Calculated properties

| compound | system | theory | remark | result |
|---|---|---|---|---|
| vitreous Y2O3 | one N2 molecule, at rest in the deepest energy well of a single cell, centered 1.04 Å from the closest atom of the undisturbed matrix, with a closest contact of 2.46 Å between N and Y | r²SCAN+rVV10 | a learned potential made the glass; bonds of the glass change | harmonic wavenumber of the guest with the glass held still (highest mode) 2440 cm-1; harmonic wavenumber of the guest with the glass held still (2nd highest mode) 330 cm-1; harmonic wavenumber of the guest with the glass held still (3rd highest mode) 300 cm-1; harmonic wavenumber of the guest with the glass held still (4th highest mode) 230 cm-1; harmonic wavenumber of the guest with the glass held still (5th highest mode) 170 cm-1; harmonic wavenumber of the guest with the glass held still (6th highest mode) 110 cm-1 |
| Sr/Ge co-doped zinc-blende GaN (12.5% Sr and 12.5% Ge, as fractions of cation sites) | stress-free, Ga36Sr6Ge6N48 SQS supercell, one configuration | LDA | not checked against measurements | energy relative to the wurtzite phase 3.3 meV per formula unit |
| the reaction TiCpCl3(g) + 2 SiCl4(g) + 13 H2(g) → TiSi2(s) + 5 CH4(g) + 11 HCl(g) | - | CCSD(T) with measured sublimation enthalpies and rev-vdW-DF2's formation energy of the solid | - | reaction enthalpy at 298 K 3.27 eV |
| Hg-substituted InSb (F-43m, 3.12% Hg occupancy on the In site, 4.5×10²⁰ cm⁻³) | regular array of uncharged dopant atoms, r2SCAN+rVV10-optimized cell of the undoped host, spin-orbit effects omitted | HSE06 on r²SCAN geometries | not checked against measurements | dopant scattering potential for holes (rms matrix element times cell volume, between states 0.48 Å⁻¹ apart and 0.25 eV from the band edge) 76 eV Å³ |